Computed values

Compound, Space group, System, Theory, Work function [eV]
SrIrP(110) slab, No. 198, terminated by 2 Sr over SrIrP, r2SCAN meta-GGA, 2.4
Tb6FeSb2, P-62m, "(10-10) surface, ending in Tb over Sb", r2SCAN+rVV10, 3.2
BaSrPtZn, R3m, "(0001) surface, ending in Ba over PtZn", r2SCAN+rVV10, 2.6
Zr9Pt11(101) slab, No. 87, terminated by a half layer of Pt over Pt and Zr, r2SCAN meta-GGA, 3.8